Calculated properties

| formula | space group | case | theory | result |
|---|---|---|---|---|
| Sc₂Pt₅Zn | Pbam, no. 55 | (100) facet, 8.3 Å film | WC | work function Φ 3.81 eV |
| alpha-copper(I) tetrabromoaluminate | - | (101) facet, 15.0 Å film | HSE06 | IP 6.91 eV |